crystal; symmetry; case; functional; remark; result
ordered Si0.5Ge0.5; P-6m2; +1.6% equibiaxial strain in (0001), other strain components zero; GFN1-xTB (tight binding); -; "energy relative to the unstrained cell 6.465 meV/atom; mean in-plane stress, positive in tension 2.671 GPa"
In3TeSeS; Cm; P = 3 GPa; PBE+D3(BJ); doubtful: the gap is so narrow that the bands may be inverted; mean electron mass 0.09 m_e